AsS [C2/m] / HSE06+D3(BJ) (remark: doubtful) / computed band gap: 0.27 eV; vs measured: AsS (α-realgar, P21/c): band gap 2.4 eV
MgCd4Se2Te3 [#160], at 6 GPa / B3PW91 / computed band gap: 1.76 eV
TaNbV2C2 [P3m1] / LDA+SOC / computed band gap: 0.00 eV
HfRu4VN6 [#156] / TPSS / computed band gap: 0.00 eV
BaAuIn2Ge [#107], on the lattice of BaAuAl2Ge / rev-vdW-DF2 / computed band gap: 0.00 eV
CsRbSr2Bi2 [#99] / GGA-PBEsol / computed band gap: 0.65 eV
LaPdCuZn [#160], -2.4% biaxial strain in the (11-20) plane / HSE / computed band gap: 0.00 eV
Ti7MnGe4 [#12], +0.8% biaxial strain in the (001) plane / LDA / computed band gap: 0.00 eV